First-principles data

Compound	Space group	Case	Method	Result
Zn₃SiAs₂Se₂	P4̄m2	temperature: 300, grain: 20	r2SCAN	lattice thermal conductivity in its best direction at 300 K by the Boltzmann equation in r2SCAN 17.48 W/(m K); mean lattice thermal conductivity with one isotope of each element at 300 K by the Boltzmann equation in r2SCAN 16.50 W/(m K); share of the heat-carrying phonons' scattering that is by four-phonon collisions at 300 K by the Boltzmann equation in r2SCAN 12.2 %; free path beyond which half of the heat is carried at 300 K by the Boltzmann equation in r2SCAN 164.1 nm; lattice thermal conductivity along a at 300 K by the Boltzmann equation in r2SCAN 17.48 W/(m K); lattice thermal conductivity along b at 300 K by the Boltzmann equation in r2SCAN 17.48 W/(m K)
ordered Hg₀.₅Zn₀.₅Te	P4̄m2	-	r2SCAN	lattice thermal conductivity in its best direction at 300 K by the Boltzmann equation in r2SCAN 1.84 W/(m K)
Cs₂AgIn₃Te₆	C2/c	temperature: 300	r2SCAN+rVV10	lattice thermal conductivity in its best direction at 300 K by the Boltzmann equation in r2SCAN 0.25 W/(m K); mean lattice thermal conductivity with one isotope of each element at 300 K by the Boltzmann equation in r2SCAN 0.24 W/(m K); share of the heat-carrying phonons' scattering that is by four-phonon collisions at 300 K by the Boltzmann equation in r2SCAN 36.2 %; free path beyond which half of the heat is carried at 300 K by the Boltzmann equation in r2SCAN 2.1 nm; lattice thermal conductivity along a at 300 K by the Boltzmann equation in r2SCAN 0.25 W/(m K); lattice thermal conductivity along b at 300 K by the Boltzmann equation in r2SCAN 0.25 W/(m K)
MgAl₃SiP₅	C222₁	temperature: 300	r2SCAN+rVV10	lattice thermal conductivity in its best direction at 300 K by the Boltzmann equation in r2SCAN 42.65 W/(m K); mean lattice thermal conductivity with one isotope of each element at 300 K by the Boltzmann equation in r2SCAN 39.97 W/(m K); share of the heat-carrying phonons' scattering that is by four-phonon collisions at 300 K by the Boltzmann equation in r2SCAN 7.5 %; free path beyond which half of the heat is carried at 300 K by the Boltzmann equation in r2SCAN 250.1 nm; lattice thermal conductivity along a at 300 K by the Boltzmann equation in r2SCAN 33.42 W/(m K); lattice thermal conductivity along b at 300 K by the Boltzmann equation in r2SCAN 42.20 W/(m K)
InGa₂N₃	Imm2	temperature: 300	r2SCAN+rVV10	lattice thermal conductivity in its best direction at 300 K by the Boltzmann equation in r2SCAN 100.21 W/(m K); mean lattice thermal conductivity with one isotope of each element at 300 K by the Boltzmann equation in r2SCAN 92.87 W/(m K); share of the heat-carrying phonons' scattering that is by four-phonon collisions at 300 K by the Boltzmann equation in r2SCAN 4.4 %; free path beyond which half of the heat is carried at 300 K by the Boltzmann equation in r2SCAN 224.4 nm; lattice thermal conductivity along a at 300 K by the Boltzmann equation in r2SCAN 75.21 W/(m K); lattice thermal conductivity along b at 300 K by the Boltzmann equation in r2SCAN 100.21 W/(m K)
Sr₃ScRhO₆	R3̄c	-	r2SCAN	lattice thermal conductivity in its best direction at 300 K by the Boltzmann equation in r2SCAN 10.02 W/(m K)
BaZnBr₄	Pnna	temperature: 300	r2SCAN	lattice thermal conductivity in its best direction at 300 K by the Boltzmann equation in r2SCAN 0.60 W/(m K); mean lattice thermal conductivity with one isotope of each element at 300 K by the Boltzmann equation in r2SCAN 0.50 W/(m K); share of the heat-carrying phonons' scattering that is by four-phonon collisions at 300 K by the Boltzmann equation in r2SCAN 18.0 %; free path beyond which half of the heat is carried at 300 K by the Boltzmann equation in r2SCAN 10.4 nm; lattice thermal conductivity along a at 300 K by the Boltzmann equation in r2SCAN 0.60 W/(m K); lattice thermal conductivity along b at 300 K by the Boltzmann equation in r2SCAN 0.52 W/(m K)
Sn2TeSe	P21	temperature: 300	r2SCAN+rVV10	lattice thermal conductivity in its best direction at 300 K by the Boltzmann equation in r2SCAN 1.49 W/(m K); mean lattice thermal conductivity with one isotope of each element at 300 K by the Boltzmann equation in r2SCAN 1.04 W/(m K); share of the heat-carrying phonons' scattering that is by four-phonon collisions at 300 K by the Boltzmann equation in r2SCAN 13.5 %; free path beyond which half of the heat is carried at 300 K by the Boltzmann equation in r2SCAN 19.1 nm; lattice thermal conductivity along a at 300 K by the Boltzmann equation in r2SCAN 1.29 W/(m K); lattice thermal conductivity along b at 300 K by the Boltzmann equation in r2SCAN 0.65 W/(m K)
Li₃La₆ZnIn₃Se₁₆	R3c	temperature: 300	r2SCAN	lattice thermal conductivity in its best direction at 300 K by the Boltzmann equation in r2SCAN 1.04 W/(m K); mean lattice thermal conductivity with one isotope of each element at 300 K by the Boltzmann equation in r2SCAN 0.98 W/(m K); share of the heat-carrying phonons' scattering that is by four-phonon collisions at 300 K by the Boltzmann equation in r2SCAN 6.4 %; free path beyond which half of the heat is carried at 300 K by the Boltzmann equation in r2SCAN 43.6 nm; lattice thermal conductivity along a at 300 K by the Boltzmann equation in r2SCAN 0.95 W/(m K); lattice thermal conductivity along b at 300 K by the Boltzmann equation in r2SCAN 0.95 W/(m K)
Be2SiO4	R-3	temperature: 300	r2SCAN	lattice thermal conductivity in its best direction at 300 K by the Boltzmann equation in r2SCAN 80.83 W/(m K); mean lattice thermal conductivity with one isotope of each element at 300 K by the Boltzmann equation in r2SCAN 61.41 W/(m K); share of the heat-carrying phonons' scattering that is by four-phonon collisions at 300 K by the Boltzmann equation in r2SCAN 2.7 %; free path beyond which half of the heat is carried at 300 K by the Boltzmann equation in r2SCAN 167.6 nm; lattice thermal conductivity along a at 300 K by the Boltzmann equation in r2SCAN 50.93 W/(m K); lattice thermal conductivity along b at 300 K by the Boltzmann equation in r2SCAN 50.93 W/(m K)
RaTaNbSe₄	Pbcm	temperature: 300	r2SCAN	lattice thermal conductivity in its best direction at 300 K by the Boltzmann equation in r2SCAN 3.66 W/(m K); mean lattice thermal conductivity with one isotope of each element at 300 K by the Boltzmann equation in r2SCAN 2.94 W/(m K); share of the heat-carrying phonons' scattering that is by four-phonon collisions at 300 K by the Boltzmann equation in r2SCAN 4.3 %; free path beyond which half of the heat is carried at 300 K by the Boltzmann equation in r2SCAN 42.8 nm; lattice thermal conductivity along a at 300 K by the Boltzmann equation in r2SCAN 3.66 W/(m K); lattice thermal conductivity along b at 300 K by the Boltzmann equation in r2SCAN 1.76 W/(m K)
ZnGa₃HfN₅	R3m	temperature: 300	r2SCAN+rVV10	lattice thermal conductivity in its best direction at 300 K by the Boltzmann equation in r2SCAN 29.81 W/(m K); mean lattice thermal conductivity with one isotope of each element at 300 K by the Boltzmann equation in r2SCAN 25.76 W/(m K); share of the heat-carrying phonons' scattering that is by four-phonon collisions at 300 K by the Boltzmann equation in r2SCAN 8.3 %; free path beyond which half of the heat is carried at 300 K by the Boltzmann equation in r2SCAN 49.7 nm; lattice thermal conductivity along a at 300 K by the Boltzmann equation in r2SCAN 29.81 W/(m K); lattice thermal conductivity along b at 300 K by the Boltzmann equation in r2SCAN 29.81 W/(m K)